Computed values

ZnCr2S4 [I41/amd], As substituting for S, 1 in 16 by r2SCAN → net magnetic moment of the simulation cell (spin only) 23 μB, largest single-site spin moment (m_max) 2.783 μB
Al2SbAs [P-4m2], neutral As vacancy, 32-atom cell by HSEsol (remark: doubtful) → net magnetic moment of the simulation cell (spin only) 0.000 μB, largest single-site spin moment (m_max) 0.000 μB